First-principles data

Li3AgO3 (P42/mnm) / r2SCAN shifted to the HSE06 gap / ordinary-ray index of refraction at a wavelength of 589 nm 2.63 / refractive index along the c axis at 589 nm 1.78
C₂₀H₂₂B₂N₂O₁₄ (P-1) / r2SCAN+rVV10 shifted to the HSE06 gap / index of refraction at 28° to the a-axis for a wavelength of 589 nm 1.51 / refractive index at 589 nm in a direction 11° from the b axis 1.93 / RI at 589 nm (26° from the c axis) 1.93
BaAu2GeSe3S (P1) / r2SCAN+rVV10 shifted to the HSE06 gap / RI at 589 nm (43° from the c axis) 2.83 / index of refraction at 589 nm approximately perpendicular to the bc-plane 3.06 / refractive index at 589 nm in a direction 32° from the b axis 3.14
Ra₂AlCmO₅ (P2₁/m) / r2SCAN shifted to the HSE06 gap / index of refraction at 53° to the a-axis for a wavelength of 589 nm 1.94 / n (E ∥ b, λ = 589 nm) 1.96 / RI at 589 nm (25° from the c axis) 1.98
HgAlBr4 (P-1) / r2SCAN+rVV10 shifted to the HSE06 gap / refractive index at 589 nm in a direction 33° from the b axis 1.95 / index of refraction at 31° to the a-axis for a wavelength of 589 nm 2.00 / RI at 589 nm (38° from the c axis) 2.28
CrK₃Pu₂Se₆ (C2/m) / r2SCAN+rVV10 shifted to the HSE06 gap / index of refraction at 589 nm approximately perpendicular to the bc-plane 2.51 / RI at 589 nm (6° from the c axis) 2.37 / n (E ∥ b, λ = 589 nm) 2.88
Mg2FeSbO6 (P21/m) / r2SCAN+U shifted to the HSE06 gap / index of refraction at 25° to the a-axis for a wavelength of 589 nm 2.00 / RI at 589 nm (26° from the c axis) 2.03 / n (E ∥ b, λ = 589 nm) 2.08
O₁₂Re₃Yb (P6₃/m) / r2SCAN shifted to the HSE06 gap / ordinary-ray index of refraction at a wavelength of 589 nm 1.81 / refractive index along the c axis at 589 nm 1.79
Na₂O₆Pt₂Zn (C2/m) / r2SCAN shifted to the HSE06 gap / refractive index n for 589 nm light polarised normal to (001) 2.02 / n (E ∥ b, λ = 589 nm) 2.35 / refractive index for 589 nm light polarised parallel to the a-axis 2.36
K₅O₅Pa (C2/m) / r2SCAN shifted to the HSE06 gap / n (E ∥ b, λ = 589 nm) 1.73 / refractive index for 589 nm light polarised parallel to the a-axis 1.76 / refractive index n for 589 nm light polarised normal to (001) 1.78
Ag₃BiF₆ (P2₁/c) / r2SCAN shifted to the HSE06 gap / RI at 589 nm (8° from the c axis) 1.80 / n (E ∥ b, λ = 589 nm) 1.82 / index of refraction at 589 nm approximately perpendicular to the bc-plane 1.83
Ca₂Cl₈NaPb (P2/m) / r2SCAN+rVV10 shifted to the HSE06 gap / index of refraction at 17° to the a-axis for a wavelength of 589 nm 1.52 / n (E ∥ b, λ = 589 nm) 1.67 / RI at 589 nm (17° from the c axis) 1.78